Simulation summary

1. CoTiF8 (C2/m): r2SCAN+U enthalpy of formation -2.59 eV/atom
2. Eu2H2(BH4)Cl (Cm): DFT-r2SCAN enthalpy of formation -0.86 eV/atom
3. Y2NCl3 (P2_1/m): DFT-HSE06 enthalpy of formation -2.27 eV/atom
4. C3N2S6 (P1): r2SCAN+D4 enthalpy of formation 0.37 eV/atom